Simulation summary

Crystal & Symmetry & Case & Method & Remark & Result & experimental value \\
\hline
LaMnSbO6 & P312 & +2% biaxial strain in the (0001) plane & r2SCAN+rVV10 & - & average volume per atom 13.3 Å³/atom & - \\
SrCaPd2Ga4Si2 & C2 & - & r2SCAN+SOC & - & electronic DOS in a window of about ±0.2 eV centered on the Fermi energy 0.268 states/eV per atom & - \\
hexagonal Ir6NbTa & P-6m2, hexagonal & - & optB88-vdW & - & calculated energy band gap 0.00 eV & - \\
D019 GaFe3 & - & spins 120° order & DFT (PBEsol) & - & electronic DOS in a window of about ±0.2 eV centered on the Fermi energy 1.468 states/eV per atom; maximum spin magnetic moment on a single atom 1.766 μ_B; energy referenced to the calculation started from parallel spins 217.5 meV per Fe atom & GaFe3 (Fm-3m): ordered moment = 2.18 μB (for Fe, 298 K, site D) \\
monoclinic SiSSe & P2_1/c, monoclinic & +2% uniaxial strain along [001], other dimensions held & rev-vdW-DF2 & doubtful & directionally averaged hole effective mass (harmonic mean) 1.576 mₑ & - \\
monoclinic InCu6Y6Ge2 & C2/m, monoclinic & at 15 GPa & DFT (PBEsol) & - & average volume per atom 17.0 Å³/atom & - \\
Sc3SbTe2 & C2/c & - & vdW-DF2 & - & electronic DOS in a window of about ±0.4 eV centered on the Fermi energy 0.741 states/eV per atom & - \\
tetragonal AlTaK2O6 & P4/mmm, tetragonal & P4/mmm order with 33% unlike pairs & r2SCAN+D3(BJ)-ATM+SOC & - & average volume per atom 11.9 Å³/atom & - \\